r2SCAN+rVV10 predicts that a lone Xe atom on a substrate-free pristine SiO₂ bilayer with a hexagonal lattice (at the transition state for passing through) has a Δr_O, mean in-plane displacement of the nearest O atoms away from the guest of 0.20 Å and a Δr_Si, mean in-plane displacement of the nearest Si atoms away from the guest of 0.07 Å.